Calculated properties

Q: What does PBE0-D3(BJ)//ωB97X-D3(BJ) give for the gas-phase ion-pair formation e⁻ + V(OH)(OEt)3 → V(OEt)3⁺ + OH⁻ + e⁻ (remark: not checked against measurements)?
A: The thermodynamic energy threshold E_thr at 0 K is 8.69 eV.

Task: estimate the B2GP-PLYP-D3(BJ)//ωB97X-D3(BJ) result for the gas-phase dissociative ionization e⁻ + LaPhCl2 → LaPhCl + Cl⁺ + 2 e⁻ (remark: not checked against measurements).
Answer: thermodynamic energy threshold E_thr at 0 K 18.21 eV

Task: estimate the CCSD(T)//ωB97X-D3(BJ) result for the gas-phase DEA channel C2F5CH2OH + e⁻ → CF3CF2CH2 + OH⁻ (parent molecule: 2,2,3,3,3-pentafluoro-1-propanol) (remark: not checked against measurements).
Answer: thermodynamic energy threshold E_thr at 0 K 2.20 eV

Task: estimate the PBE0-D3(BJ)//ωB97X-D3(BJ) result for the gas-phase dissociative electron attachment e⁻ + ScEt2(NH2) → ScEt2 + NH2⁻ (remark: not checked against measurements).
Answer: thermodynamic energy threshold E_thr at 0 K 3.76 eV

Task: estimate the CCSD(T)//ωB97X-D3(BJ) result for the gas-phase dissociative ionization e⁻ + triaz → (CH3)2CHNNN⁺ + iPr + 2 e⁻ (parent molecule: the neutral radical of the 1,3-diisopropyltriazenido ligand) (remark: not checked against measurements).
Answer: thermodynamic energy threshold E_thr at 0 K 10.07 eV

Q: What does B2GP-PLYP-D3(BJ)//ωB97X-D3(BJ) give for the gas-phase dissociative electron attachment e⁻ + Te(NEt2)(OH) → Te(OH) + NEt2⁻ (remark: not checked against measurements)?
A: The thermodynamic energy threshold E_thr at 0 K is 1.33 eV.

Task: estimate the B2GP-PLYP-D3(BJ)//ωB97X-D3(BJ) result for the gas-phase ion-pair formation e⁻ + P(OH)(OiPr)2 → P(OiPr)2⁺ + OH⁻ + e⁻ (remark: not checked against measurements).
Answer: thermodynamic energy threshold E_thr at 0 K 8.60 eV

Task: estimate the CCSD(T)//ωB97X-D3(BJ) result for the gas-phase dissociative electron attachment e⁻ + ZnMe(tBu) → Zn(tBu) + CH3⁻ (remark: not checked against measurements).
Answer: thermodynamic energy threshold E_thr at 0 K 2.98 eV